DFT results

compound & space group & functional & remark & result \\
\hline
TiMo & No. 227 & HSE03 & - & volume per atom 15.8 A^3/atom \\
CoMoF6 & No. 148 & GGA-PBEsol & not the ground state & isotropic shear modulus μ (Hill approximation) 19.19 GPa; Young's modulus (Voigt–Reuss–Hill average) 46.43 GPa; stiffness matrix element C11 47.70 GPa; stiffness matrix element C12 2.30 GPa; stiffness matrix element C13 25.11 GPa; stiffness matrix element C33 55.12 GPa \\
Rb2ZnBr4 & No. 139 & GW (G0W0 from HSE06) & - & calculated bandgap 5.01 eV \\
CdHgZn2S4 & No. 160 & TASK & - & directionally averaged hole effective mass (harmonic mean) 0.497 mₑ \\